Compound & Space group & System & Functional & Nucleus-to-nucleus film thickness excluding hydrogen atoms [Å] & Closest contact distance among atoms other than hydrogen [Å] \\
\hline
wurtzite SiGe & P63mc & (10-10) surface, 13.5 Å film, hydrogen-capped & DFT (r2SCAN) & 11.19 & 2.386 \\
diamond-cubic Ge & Fd$\bar{3}$m & (001) facet, 5.8 Å thick hydrogen-passivated film & DFT-PBE & 4.204 & 2.466 \\